Calculated properties

Task: estimate the DFT-HSE06 result for a vanadium vacancy defect in LaV3O9 (space group P2_1/m, #11) (2e site (0.74, 0.25, 0.35)).
Answer: (+/0) charge transition level above the VBM 1.49 eV, (+/0) charge transition level below the CBM 2.71 eV, (0/-) charge transition level above the VBM 2.03 eV, (0/-) charge transition level below the CBM 2.17 eV, (-/2-) charge transition level above the VBM 2.65 eV and (-/2-) charge transition level below the CBM 1.55 eV

Q: What does DFT-r2SCAN give for the (100) surface of Sc4Mg3Hf (space group P4/mmm) (ending in 4 Sc over Mg3Hf and, on the other side, ending in Mg3Hf over 4 Sc)?
A: The mean surface excess energy per unit area is 1.38 J/m² and the average tensile surface stress (τ11 + τ22)/2 is 1.1 N/m.

Task: estimate the DFT-r2SCAN result for CeNiSn (space group Pnma, #62).
Answer: density of states at the Fermi energy including spin-orbit interaction 1.07 per eV per atom

Q: What does r²SCAN+rVV10 with HSE06 band edges give for an O vacancy defect in orthorhombic antiperovskite Sr3SiO (remark: further charges may be stable)?
A: The number of unpaired spins in charge state +1 is 1 and the number of unpaired spins in charge state 0 is 0.00.

Q: What does r²SCAN+rVV10 give for the (110) surface of Cd2TeSe (space group I-42d) (ending in Cd over TeSe, from the bulk band edges)?
A: The IP is 5.7 eV.

Q: What does DFT-r2SCAN give for the (102) surface of La2PdPtZn4 (space group Amm2) (ending in Zn over PdZn)?
A: The workfunction is 4.1 eV.

Q: What does DFT-HSE06 give for the Mg–vacancy complex (Mg(Al)–Vac(Al)) in theta-alumina (remark: Mg_Al–v_Al(-4) may not be converged; Mg_Al–v_Al can rearrange into a lower defect; v_Al(-3) may not be converged)?
A: The association energy (positive means attraction) for EF at midgap is -0.90 eV and the association energy (positive means attraction) for EF at the CBM is -0.90 eV.

Task: estimate the r²SCAN with HSE06 band edges result for a Mg vacancy defect in MgBeSi2P4 (space group I-4, #82) (remark: further charges may be stable).
Answer: (-/2-) charge transition level above the VBM 1.28 eV and (-/2-) charge transition level below the CBM 0.69 eV